Simulation summary

Within DFT-r2SCAN, Al6NiCo (R3m) is found to have an average volume per atom of 14.4 Å³/atom. Within DFT-PBEsol, ordered Hf0.5Ti1.5Ga (Pmc2_1) is found to have a min. optical phonon freq. at Γ (imag. as negative) of 80.73 cm-1. A (100) film of BeZn2Te3 (about 8 Å thick ({110} on the underlying cubic axes)) was studied in DFT (LDA), where its CBM depth below vacuum equals 3.51 eV. Within DFT-r2SCAN, the (001) face of WYN3 (C2/c) (8.7-Å-thick slab) is found to have a computed electronic band gap of 1.88 eV. Neutral N at an interstitial site in AgCo2Ru (P3m1) (cell size N_atoms = 36) was studied in DFT-PBEsol, where its largest displacement of a host atom equals 0.225 Å. Within r2SCAN+D4, the (110) surface of B4CO4 (I-4) (8.1 Å film) is found to have a γ_surf of 1.42 J m-2. Cu2Ge3O8 (C2/m) was studied in mBEEF (remark: not the ground state; doubtful: it includes the strain energy of another functional's geometry), where its E_form equals -1.48 eV atom⁻¹. A sheet of MgSb2F8 (C2/m) (2 layers) was studied in rVV10, where its ionization energy equals 7.06 eV. The (10-10) face of IrSc6As2 (P-62m) (19.0-Å-thick slab) was studied in BEEF-vdW (remark: doubtful: it includes the strain energy of another functional's geometry), where its γ_surf equals 0.94 J m-2. Within DFT-HSE06, PtBiAs (P213) is found to have a computed electronic band gap of 0.00 eV. HgAgNb3 (Fmm2) was studied in DFT (LDA), where its computed electronic band gap equals 0.00 eV. Neutral N at an interstitial site in V6GeSb (Pm-3) (cell size N_atoms = 32) was studied in DFT-PBEsol, where its density of states N(E) averaged over approximately EF ± 0.4 eV equals 0.920 states/eV per atom. Within r2SCAN+rVV10, WNbS2Se2 (P3m1) is found to have an a of 3.310 Å and a lattice parameter c of 25.42 Å. CdAg2GeSe3Te (Cm) was studied in DFT-PBEsol, where its average volume per atom equals 27.0 Å³/atom. Within MACE-MPA-0 (machine-learned potential), V4NiCoSe8 (P-1) is found to have an E_form of -0.59 eV atom⁻¹. Within rVV10, an atomically thin sheet of WSSe (Pm) (layer number N = 1) is found to have a cleavage energy of 0.46 J m-2.